Computed values

compound & symmetry & case & method & median mean free path of heat carriers [nm] & median group velocity of heat-carrying phonons [km/s] & κ-weighted median phonon relaxation time [ps] \\
\hline
BaGeN$_{2}$ & Cmce, orthorhombic & evaluated at temperature T = 600 K & r2SCAN & 5.4 & 2.4 & 2.7 \\
Mg$_{3}$Se$_{2}$S & Immm, orthorhombic & evaluated at temperature T = 300 K & r2SCAN & 68 & 3.4 & 24 \\
BaPtV$_{2}$O$_{8}$ & P$\bar{3}$, trigonal & evaluated at temperature T = 600 K & r2SCAN & 4.7 & 2.1 & 2.3 \\
GaCrTeO$_{6}$ & P4$_{2}$nm, tetragonal & evaluated at temperature T = 600 K & r²SCAN+U & 38 & 4.2 & 7.8 \\
Ta$_{2}$Ni$_{3}$S$_{8}$ & Pbam, orthorhombic & evaluated at temperature T = 300 K & r2SCAN & 110 & 2.4 & 38 \\
CsW$_{3}$Cl$_{9}$ & P$\bar{3}$, trigonal & evaluated at temperature T = 300 K & r²SCAN+U+rVV10 & 21 & 1.4 & 14 \\
AuOF & R$\bar{3}$, rhombohedral & evaluated at temperature T = 300 K & r2SCAN & 68 & 2.0 & 26 \\
La$_{2}$Hf$_{2}$O$_{5}$Se$_{2}$ & I4/mmm, tetragonal & evaluated at temperature T = 600 K & r2SCAN & 19 & 2.4 & 7.1 \\
SrAuF$_{4}$ & I4/mcm, tetragonal & evaluated at temperature T = 300 K & r2SCAN & 35 & 1.9 & 16 \\
Na$_{4}$TlIn$_{3}$O$_{8}$ & R$\bar{3}$m, rhombohedral & evaluated at temperature T = 600 K & r2SCAN & 18 & 2.9 & 5.4 \\
Fe$_{2}$InSnO$_{6}$ & P1, triclinic & evaluated at temperature T = 600 K & r²SCAN+U & 27 & 3.2 & 6.4 \\
P$_{2}$Te$_{2}$O$_{9}$ & Cc, monoclinic & evaluated at temperature T = 600 K & r2SCAN & 13 & 2.4 & 4.9 \\
BaDy$_{2}$CuO$_{5}$ & Pnma, orthorhombic & evaluated at temperature T = 300 K & r2SCAN & 57 & 2.6 & 17 \\
MnNbO$_{3}$ & P$\bar{1}$, triclinic & evaluated at temperature T = 600 K & r²SCAN+U & 17 & 3.3 & 4.1 \\
M-erbium orthotantalate & - & evaluated at temperature T = 300 K & r2SCAN & 24 & 2.7 & 7.9 \\
V$_{4}$Fe$_{2}$Si$_{5}$ & Ibam, orthorhombic & evaluated at temperature T = 300 K & r2SCAN & 47 & 4.3 & 10 \\